DFT results

With PBEsol, we obtain for the (11-20) surface of ZrCuSn (space group P63mc) (6.6 Å film) a surface energy of 1.63 J/m2.
Calculations on tetragonal CuPd5Mg4 (space group P4/mmm, No. 123) with vdW-DF2 yield a density of states within about 0.4 eV of the Fermi level of 0.327 states/eV per atom.
Calculations on the (0 1 0) surface of orthorhombic ScSbTe (space group Pnma, No. 62) (8.1 Å thick) with HSE06 (remark: doubtful) yield a computed smallest direct gap of 0.263 eV.
Calculations on a (001)-oriented film of NiCoFe (thickness ≈ 11 Å, indices referred to the ordered cell, Cu substituted for the outermost Fe) with r²SCAN yield a work function of 4.35 eV.
Calculations on vanadium on the tungsten site (site 2 of 2) in orthorhombic Mo4W3Ta (space group Pmmm, No. 47) (substituted fraction x = 1/12) with vdW-DF3-opt1 yield a density of states within about 0.4 eV of the Fermi level of 0.489 states/eV per atom.
With B1WC, we obtain for Pb substituting for Sb in SrCaSb (space group I4/mmm) (1 in 10) a net spin moment of the cell of 1 μB and a largest spin moment on one atom of 0.027 μB.
With r²SCAN, we obtain for the (10-10) surface of trigonal Bi2NiAu (space group P-3m1, No. 164) (7.5 Å thick) a work function of 4.33 eV.
With r²SCAN, we obtain for the (10-10) surface of BaY2S3 (space group P-3m1) (6.9 Å film) a density of states within about 0.2 eV of the Fermi level of 0.594 states/eV per atom.
With HSEsol, we obtain for the (1 0 0) surface of orthorhombic V5Ti (space group Cmmm, No. 65) (8.6 Å thick) a density of states within about 0.2 eV of the Fermi level of 0.908 states/eV per atom.
With PET-OMat-S (machine-learned potential), we obtain for the (1 0 0) surface of tetragonal IrMgGe (space group P4/nmm, No. 129) (6.1 Å thick) a surface energy of 1.24 J/m2.
Calculations on the neutral aluminum self-interstitial in tetragonal AlIn2Zr (space group I4/mmm, No. 139) (36-atom supercell, referenced to the pure elements) with PET-MAD-S 1.6 (machine-learned potential) yield a formation energy of 2.11 eV.
With r²SCAN, we obtain for the neutral oxygen self-interstitial in orthorhombic strontium tin oxide (space group C222_1, No. 20) (40-atom supercell, referenced to the pure elements) a formation energy of 0.19 eV.
With PBEsol, we obtain for a neutral missing oxygen atom (next to 1 Mn and 2 Ti) in orthorhombic MnTiO4 (space group Cccm, No. 66) (36 atoms/cell) a computed widest gap near the Fermi level of 0.338 eV and a computed gap between filled and empty levels of 0.000 eV.
Calculations on rhombohedral Cu3AgCo3 (space group R3m, No. 160) with PBEsol yield a net magnetic moment of 0.70 μB/atom.
Calculations on the (0 1 0) surface of rhombohedral ordered PbS0.6Te0.4 (space group R-3m, No. 166) (8.7 Å thick) with MACE-MPA-0 (machine-learned potential) yield a surface energy of 0.18 J/m2.
With MACE-MPA-0 (machine-learned potential), we obtain for rhombohedral Ga4ZnAs4S (space group R3m, No. 160) a volume of 23.1 Å³/atom.
With r2SCAN+rVV10, we obtain for orthorhombic Au2InSb (space group Pmmn, No. 59) a density of states within about 0.4 eV of the Fermi level of 0.338 states/eV per atom.
With PET-OMAD-S+D3(BJ) (machine-learned potential), we obtain for trigonal sulphur (space group P3_221, No. 154) (remark: doubtful: it relaxed to a cell whose proportions differ from the given one's by over 8%) a shear modulus (Hill average) of 12.79 GPa, a Young's modulus (Hill average) of 33.28 GPa, a Poisson's ratio (Hill average) of 0.301, a longitudinal speed of sound in a polycrystal of 4.137 km/s, a transverse speed of sound in a polycrystal of 2.209 km/s and an elastic Debye temperature of 269.3 K. When S (Fddd) is measured, the Young's modulus is 19.5 GPa. When S (amorphous, glassy) is measured, the Poisson's ratio is 0.379 (273 K). When S (orthorhombic, Fddd) is measured, the shear modulus is 5.3 GPa (single crystal, 298 K, isotropic aggregate value). When S (α, orthorhombic, Fddd) is measured, the Debye temperature is 527 K (298 K).
With HSE06, we obtain for tetragonal PtTi2Si2 (space group P4/mbm, No. 127) a formation energy of -1.00 eV/atom.
Calculations on the (100) surface of ramsdellite TiO2 (space group Pnma) (9.4 Å film) with PBEsol yield an electron affinity of 5.16 eV. Experiment gives TiO2 (phase not stated) an electron affinity of 3.9 eV.
Calculations on the (0 0 1) surface of rock-salt thorium nitride (15.4 Å thick) with r2SCAN+SOC (remark: doubtful: it includes the strain energy of another functional's geometry) yield a surface energy of 1.25 J/m2.
With PBEsol, we obtain for the (010) surface of Ge3O4 (space group Pbam) (16.7 Å film) an ionization energy of 5.85 eV.
With r²SCAN, we obtain for a neutral Te vacancy in Cu3NbSe3Te (space group R3m) (32-atom cell) a mean outward shift of the defect site's first shell of neighbours of 0.034 Å and a largest shift of a host atom of 0.138 Å.
With HSE06, we obtain for the (11-20) surface of rhombohedral InAu3Sc4 (space group R-3m, No. 166) (7.2 Å thick) a density of states within about 0.2 eV of the Fermi level of 0.508 states/eV per atom.